[r²SCAN] tetragonal Fe6IrRh (space group P4/mmm): density of states at the Fermi level with spin-orbit coupling = 0.33 per eV per atom, cohesive energy with SOC = 5.06 eV atom⁻¹
[r²SCAN] tetragonal Au4LaZn2 (space group I4/mmm): density of states at the Fermi level with spin-orbit coupling = 0.42 per eV per atom
[r²SCAN] monoclinic Ca2N4TaTi (space group P2/m): density of states at the Fermi level with spin-orbit coupling = 0.23 per eV per atom, cohesive energy with SOC = 5.99 eV atom⁻¹
[r²SCAN] rhombohedral Al6PtSi4Tb2 (space group R-3m): density of states at the Fermi level with spin-orbit coupling = 0.22 per eV per atom
[r²SCAN] orthorhombic Er2Pt (space group Pnma): density of states at the Fermi level with spin-orbit coupling = 0.85 per eV per atom
[r²SCAN] triclinic FeMnS3Tl (space group P-1): density of states at the Fermi level with spin-orbit coupling = 0.35 per eV per atom
[r²SCAN] hexagonal Al3Ir2NiTi3 (space group P-62m): density of states at the Fermi level with spin-orbit coupling = 0.20 per eV per atom, cohesive energy with SOC = 5.53 eV atom⁻¹
[r²SCAN] Ta2VMo6 (space group C2/m): density of states at the Fermi level with spin-orbit coupling = 0.47 per eV per atom
[r²SCAN] triclinic Mn8WZr3 (space group P1): density of states at the Fermi level with spin-orbit coupling = 0.66 per eV per atom, cohesive energy with SOC = 4.23 eV atom⁻¹
[r²SCAN] Sc4Co2NiIr (space group R-3m): density of states at the Fermi level with spin-orbit coupling = 0.35 per eV per atom, cohesive energy with SOC = 5.10 eV atom⁻¹
[r2SCAN+U+rVV10] monoclinic AmFeI6 (space group C2/m): density of states at the Fermi level with spin-orbit coupling = 0.57 per eV per atom
[r²SCAN] hexagonal AuRhZr (space group P63/mmc): density of states at the Fermi level with spin-orbit coupling = 0.57 per eV per atom
[r²SCAN] cubic Co4HfMn (space group F-43m): density of states at the Fermi level with spin-orbit coupling = 1.04 per eV per atom, cohesive energy with SOC = 4.89 eV atom⁻¹
[r2SCAN+rVV10] monoclinic Ba2CuSb2 (space group C2/m): density of states at the Fermi level with spin-orbit coupling = 0.06 per eV per atom
[r²SCAN] hexagonal Al3Cu2IrZr3 (space group P-62m): density of states at the Fermi level with spin-orbit coupling = 0.74 per eV per atom, cohesive energy with SOC = 5.30 eV atom⁻¹
[r²SCAN] CaYIr (space group C2/m): density of states at the Fermi level with spin-orbit coupling = 0.64 per eV per atom, cohesive energy with SOC = 4.72 eV atom⁻¹